Simulation summary

Formula, Symmetry, System, Theory, Remark, Result
WCa3O6, "R-3, No. 148", electron transport, r²SCAN+SOC, -, thermoelectric power (TEP) at 900 K with doping of 1e+18 per cubic centimetre -775 uV/K; thermoelectric power (TEP) at 900 K with doping of 1e+19 per cubic centimetre -576 uV/K; thermoelectric power (TEP) at 900 K with doping of 1e+20 per cubic centimetre -378 uV/K; thermoelectric power (TEP) at 900 K with doping of 1e+21 per cubic centimetre -180 uV/K
BaAg2S2, P-3m1, electrons, HSE06+SOC, -, thermoelectric power (TEP) at 900 K with doping of 1e+18 per cubic centimetre -447 uV/K; thermoelectric power (TEP) at 900 K with doping of 1e+19 per cubic centimetre -254 uV/K; thermoelectric power (TEP) at 900 K with doping of 1e+20 per cubic centimetre -98 uV/K
CaTiWO6, P-31c, electrons, r²SCAN+SOC, "The electrons are so heavy that they may hop rather than move in bands, which the calculation assumes", thermoelectric power (TEP) at 900 K with doping of 1e+18 per cubic centimetre -925 uV/K; thermoelectric power (TEP) at 900 K with doping of 1e+19 per cubic centimetre -727 uV/K; thermoelectric power (TEP) at 900 K with doping of 1e+20 per cubic centimetre -529 uV/K; thermoelectric power (TEP) at 900 K with doping of 1e+21 per cubic centimetre -330 uV/K
ZrOF2, "Pca21, No. 29", valence-band holes, HSE06+SOC, -, thermoelectric power (TEP) at 900 K with doping of 1e+18 per cubic centimetre 787 uV/K; thermoelectric power (TEP) at 900 K with doping of 1e+19 per cubic centimetre 589 uV/K; thermoelectric power (TEP) at 900 K with doping of 1e+20 per cubic centimetre 391 uV/K; thermoelectric power (TEP) at 900 K with doping of 1e+21 per cubic centimetre 199 uV/K
CuY3SiS7, "P63, No. 173", valence-band holes, r²SCAN+SOC, -, thermoelectric power (TEP) at 900 K with doping of 1e+18 per cubic centimetre 730 uV/K; thermoelectric power (TEP) at 900 K with doping of 1e+19 per cubic centimetre 532 uV/K; thermoelectric power (TEP) at 900 K with doping of 1e+20 per cubic centimetre 335 uV/K; thermoelectric power (TEP) at 900 K with doping of 1e+21 per cubic centimetre 145 uV/K
Al2MgH8, "P-3m1, No. 164", valence-band holes, r²SCAN+SOC, -, thermoelectric power (TEP) at 900 K with doping of 1e+18 per cubic centimetre 832 uV/K; thermoelectric power (TEP) at 900 K with doping of 1e+19 per cubic centimetre 633 uV/K; thermoelectric power (TEP) at 900 K with doping of 1e+20 per cubic centimetre 435 uV/K; thermoelectric power (TEP) at 900 K with doping of 1e+21 per cubic centimetre 239 uV/K
Sn3PbTe4, "Pm-3m, No. 221", electron transport, r²SCAN+SOC, "The undoped crystal's own electrons and holes change the coefficient by 10 μV/K or more up to 10¹⁹ per cm³ at 300 K, up to 10²⁰ at 600 K and up to 10²⁰ at 900 K, and the second set's often at heavier doping and lower temperature too. Those values, of which some even have their sign reversed, hang on the overlap, and on giving electrons and holes the same relaxation time. r2SCAN can close a real gap. HSE06 gives these bands no gap", thermoelectric power (TEP) at 900 K with doping of 1e+18 per cubic centimetre 94 uV/K; thermoelectric power (TEP) at 900 K with doping of 1e+19 per cubic centimetre 70 uV/K; thermoelectric power (TEP) at 900 K with doping of 1e+20 per cubic centimetre -111 uV/K; thermoelectric power (TEP) at 900 K with doping of 1e+21 per cubic centimetre -133 uV/K
Al3AgAs2Se2, "P-4m2, No. 115", valence-band holes, HSE06+SOC, -, thermoelectric power (TEP) at 900 K with doping of 1e+18 per cubic centimetre 734 uV/K; thermoelectric power (TEP) at 900 K with doping of 1e+19 per cubic centimetre 536 uV/K; thermoelectric power (TEP) at 900 K with doping of 1e+20 per cubic centimetre 340 uV/K; thermoelectric power (TEP) at 900 K with doping of 1e+21 per cubic centimetre 155 uV/K
cubic GaLaO3, -, electron transport, r²SCAN+SOC, -, thermoelectric power (TEP) at 900 K with doping of 1e+18 per cubic centimetre -641 uV/K; thermoelectric power (TEP) at 900 K with doping of 1e+19 per cubic centimetre -444 uV/K; thermoelectric power (TEP) at 900 K with doping of 1e+20 per cubic centimetre -251 uV/K; thermoelectric power (TEP) at 900 K with doping of 1e+21 per cubic centimetre -93 uV/K
IrCuSiS4, "Imma, No. 74", electron transport, r²SCAN+SOC, -, thermoelectric power (TEP) at 900 K with doping of 1e+18 per cubic centimetre -613 uV/K; thermoelectric power (TEP) at 900 K with doping of 1e+19 per cubic centimetre -419 uV/K; thermoelectric power (TEP) at 900 K with doping of 1e+20 per cubic centimetre -247 uV/K; thermoelectric power (TEP) at 900 K with doping of 1e+21 per cubic centimetre -132 uV/K
CdS, "R3m, No. 160", valence-band holes, HSE06+SOC, -, thermoelectric power (TEP) at 900 K with doping of 1e+18 per cubic centimetre 729 uV/K; thermoelectric power (TEP) at 900 K with doping of 1e+19 per cubic centimetre 531 uV/K; thermoelectric power (TEP) at 900 K with doping of 1e+21 per cubic centimetre 153 uV/K
CdCu2SiS4, "I-42m, No. 121", electron transport, HSE06+SOC, -, thermoelectric power (TEP) at 900 K with doping of 1e+18 per cubic centimetre -453 uV/K; thermoelectric power (TEP) at 900 K with doping of 1e+19 per cubic centimetre -260 uV/K; thermoelectric power (TEP) at 900 K with doping of 1e+20 per cubic centimetre -105 uV/K
HgGeS, "Pmmn, No. 59", electron transport, r²SCAN+SOC, "The undoped crystal's own electrons and holes change the coefficient by 10 μV/K or more up to 10²⁰ per cm³ at 300 K, up to 10²⁰ at 600 K and up to 10²⁰ at 900 K, and the second set's often at heavier doping and lower temperature too. Those values hang on the overlap, and on giving electrons and holes the same relaxation time. r2SCAN can close a real gap. HSE06 gives these bands no gap", thermoelectric power (TEP) at 900 K with doping of 1e+18 per cubic centimetre -24 uV/K; thermoelectric power (TEP) at 900 K with doping of 1e+19 per cubic centimetre -25 uV/K; thermoelectric power (TEP) at 900 K with doping of 1e+20 per cubic centimetre -43 uV/K; thermoelectric power (TEP) at 900 K with doping of 1e+21 per cubic centimetre -85 uV/K
BaHfAs2O8, "C2/m, No. 12", valence-band holes, HSE06+SOC, -, thermoelectric power (TEP) at 900 K with doping of 1e+18 per cubic centimetre 835 uV/K; thermoelectric power (TEP) at 900 K with doping of 1e+19 per cubic centimetre 636 uV/K; thermoelectric power (TEP) at 900 K with doping of 1e+20 per cubic centimetre 438 uV/K; thermoelectric power (TEP) at 900 K with doping of 1e+21 per cubic centimetre 242 uV/K
B1 RbBr, -, valence-band holes, HSE06+SOC, -, thermoelectric power (TEP) at 900 K with doping of 1e+18 per cubic centimetre 828 uV/K; thermoelectric power (TEP) at 900 K with doping of 1e+19 per cubic centimetre 629 uV/K; thermoelectric power (TEP) at 900 K with doping of 1e+20 per cubic centimetre 431 uV/K; thermoelectric power (TEP) at 900 K with doping of 1e+21 per cubic centimetre 238 uV/K
Bi2Ge2Te5, "R3m, No. 160", valence-band holes, HSE06+SOC, -, thermoelectric power (TEP) at 900 K with doping of 1e+18 per cubic centimetre -19 uV/K; thermoelectric power (TEP) at 900 K with doping of 1e+19 per cubic centimetre -15 uV/K; thermoelectric power (TEP) at 900 K with doping of 1e+20 per cubic centimetre 15 uV/K; thermoelectric power (TEP) at 900 K with doping of 1e+21 per cubic centimetre 44 uV/K
SiTeS, "P21/c, No. 14", electron transport, r²SCAN+SOC, -, thermoelectric power (TEP) at 900 K with doping of 1e+18 per cubic centimetre -710 uV/K; thermoelectric power (TEP) at 900 K with doping of 1e+19 per cubic centimetre -512 uV/K; thermoelectric power (TEP) at 900 K with doping of 1e+20 per cubic centimetre -314 uV/K; thermoelectric power (TEP) at 900 K with doping of 1e+21 per cubic centimetre -131 uV/K
NaLa2C3O9F, "P-6m2, No. 187", electron transport, r²SCAN+SOC, "The electrons are so heavy that they may hop rather than move in bands, which the calculation assumes", thermoelectric power (TEP) at 900 K with doping of 1e+18 per cubic centimetre -828 uV/K; thermoelectric power (TEP) at 900 K with doping of 1e+19 per cubic centimetre -629 uV/K; thermoelectric power (TEP) at 900 K with doping of 1e+20 per cubic centimetre -431 uV/K; thermoelectric power (TEP) at 900 K with doping of 1e+21 per cubic centimetre -236 uV/K
Al3O3N, "Pnma, No. 62", electron transport, HSE06+SOC, -, thermoelectric power (TEP) at 900 K with doping of 1e+18 per cubic centimetre -510 uV/K; thermoelectric power (TEP) at 900 K with doping of 1e+19 per cubic centimetre -314 uV/K; thermoelectric power (TEP) at 900 K with doping of 1e+20 per cubic centimetre -136 uV/K
Pd3Ca2O8, "R-3m, No. 166", electron transport, HSE06+SOC, -, thermoelectric power (TEP) at 900 K with doping of 1e+18 per cubic centimetre -785 uV/K; thermoelectric power (TEP) at 900 K with doping of 1e+19 per cubic centimetre -586 uV/K; thermoelectric power (TEP) at 900 K with doping of 1e+20 per cubic centimetre -388 uV/K; thermoelectric power (TEP) at 900 K with doping of 1e+21 per cubic centimetre -188 uV/K
CuSnSeF, P4/nmm, holes, HSE06+SOC, -, thermoelectric power (TEP) at 900 K with doping of 1e+18 per cubic centimetre 704 uV/K; thermoelectric power (TEP) at 900 K with doping of 1e+19 per cubic centimetre 537 uV/K; thermoelectric power (TEP) at 900 K with doping of 1e+20 per cubic centimetre 340 uV/K; thermoelectric power (TEP) at 900 K with doping of 1e+21 per cubic centimetre 147 uV/K
PbZr3O8, I-42m, electrons, r²SCAN+SOC, -, thermoelectric power (TEP) at 900 K with doping of 1e+18 per cubic centimetre -653 uV/K; thermoelectric power (TEP) at 900 K with doping of 1e+19 per cubic centimetre -455 uV/K; thermoelectric power (TEP) at 900 K with doping of 1e+20 per cubic centimetre -264 uV/K; thermoelectric power (TEP) at 900 K with doping of 1e+21 per cubic centimetre -119 uV/K
NaCl-type DyP, -, valence-band holes, r²SCAN+SOC, "The undoped crystal's own electrons and holes change the coefficient by 10 μV/K or more up to 10²⁰ per cm³ at 300 K, up to 10²¹ at 600 K and up to 10²¹ at 900 K, and the second set's often at heavier doping and lower temperature too. Those values, of which some even have their sign reversed, hang on the overlap, and on giving electrons and holes the same relaxation time. r2SCAN can close a real gap. In the DFT code and without spin-orbit coupling, HSE06 gives these bands no gap", thermoelectric power (TEP) at 900 K with doping of 1e+18 per cubic centimetre -12 uV/K; thermoelectric power (TEP) at 900 K with doping of 1e+19 per cubic centimetre -12 uV/K; thermoelectric power (TEP) at 900 K with doping of 1e+20 per cubic centimetre -8 uV/K; thermoelectric power (TEP) at 900 K with doping of 1e+21 per cubic centimetre 30 uV/K
Ag2SrO2, "I41/amd, No. 141", electron transport, HSE06+SOC, -, thermoelectric power (TEP) at 900 K with doping of 1e+18 per cubic centimetre -637 uV/K; thermoelectric power (TEP) at 900 K with doping of 1e+19 per cubic centimetre -439 uV/K; thermoelectric power (TEP) at 900 K with doping of 1e+20 per cubic centimetre -244 uV/K; thermoelectric power (TEP) at 900 K with doping of 1e+21 per cubic centimetre -88 uV/K